Simulation summary

Crystal  Symmetry  Functional  Result
Sc5ZrP6  C2/m  PBEsol  Debye temperature from elastic wave velocities 546.8 K
monoclinic Cd3Zn2S5 (cadmium zinc sulfide)  #8  HSE06  crystal density 4.510 g/cm3; average nearest-neighbor distance 2.409 Å; unit-cell edge length a 13.40 Å; b lattice parameter 4.011 Å; unit-cell edge length c 9.883 Å; β angle of the conventional unit cell 119.4 deg